DFT results

HSE06 on r2SCAN geometries run on InGaZnO₄ in a low-density amorphous state at 4.75 g/cm³, In atom (neighbours O at 2.03, 2.12, 2.13 and 2.29 Å; H at 1.88 Å; nearest metal In at 3.10 Å; 1.88 Å from the defect) at an O vacancy holding one H (charge 0; as H on metal; the missing O was bonded to 3 In; nearest metals In at 2.3 Å, In at 2.3 Å, In at 3.0 Å, Zn at 3.2 Å and Ga at 3.2 Å) (remark: a learned potential made the glass; this form is never the stable one in HSE06) finished: s-orbital spin population in the atom's PAW sphere = -0.001 electrons, p-projected spin density integrated over the atomic PAW sphere = 0.001 electrons, d-orbital spin population in the atom's PAW sphere = 0.001 electrons